DFT results

We ran r²SCAN, quasi-harmonic to first order on NiP<sub>3</sub>Si<sub>2</sub> in Imm2 and found that its mode-averaged Grüneisen parameter at room temperature calculated with the r²SCAN functional is 0.73, its thermal pressure coefficient αK_T at room temperature calculated with r²SCAN is 1.44 MPa/K, its α<sub>a</sub> (300 K, r2SCAN) is 5.4 10⁻⁶/K, its α<sub>b</sub> (300 K, r2SCAN) is 3.1 10⁻⁶/K and its r²SCAN linear thermal expansion coefficient α<sub>c</sub> at room temperature is 4.2 10⁻⁶/K.